Computed values

crystal & space group & case & theory & remark & result \\
\hline
BeAuVO4 & I-4 & - & LDA & doubtful & mean high-frequency relative permittivity 6.582; directionally averaged long-wavelength refractive index 2.566 \\
Ag1 Ga2 Ge1 & P4/mmm, No. 123 & - & rVV10 & - & average DOS within approximately ±0.2 eV of the Fermi level 0.360 states/eV per atom \\
CsSrH2F & P4/mmm & at 1.5 GPa & HSE06 & without LO-TO splitting & top zone-centre optical mode 1129 cm⁻¹ \\
Cr1 O2 Sb2 Se3 & I4/mmm, No. 139 & - & AM05 & - & average DOS within approximately ±0.2 eV of the Fermi level 0.603 states/eV per atom; spin polarization near the Fermi level 40.03 %; maximum atom-resolved spin moment 3.051 μ_B \\
B1 Ga3 N2 P2 & P3m1, No. 156 & - & r2SCAN+D3(BJ) & - & volume 13.5 Å^3/atom \\
MgHgZn2S4 & R3m & -1.2% biaxial strain in the (0001) plane & PBEsol & - & E_strain 2.236 meV per atom; average in-plane stress (σ_xx + σ_yy)/2 (tensile > 0) -1.404 GPa \\
CsRb2KAu2Bi2 & Pm & - & MACE-MPA-0+D3(BJ) (machine-learned potential) & - & formation enthalpy -0.39 eV atom⁻¹ \\
Ca1 Co2 Ge1 Si1 & I4mm, No. 107 & - & LAK & - & calculated bandgap 0.00 eV \\
TlInSeBr6 & I-4 & - & HSE06 & - & Γ-point frequency of the computational cell's topmost phonon branch 210.9 cm⁻¹ \\
ordered Si₀.₅Ge₀.₂₅Sn₀.₂₅ & Cm, No. 8 & under uniaxial strain of -1% in the [010] direction & PET-OMAD-S (machine-learned potential) & without LO-TO splitting & top zone-centre optical mode 430 cm⁻¹ \\
ordered Zn₀.₅Cd₀.₅P₂ & Pc, No. 7 & +1.5% shear, axes [010] and [001] & HSE06 & - & calculated bandgap 2.15 eV \\
LuAuO2 & P63/mmc & - & r2SCAN+D3(BJ) & - & CBM effective mass 0.61 mₑ \\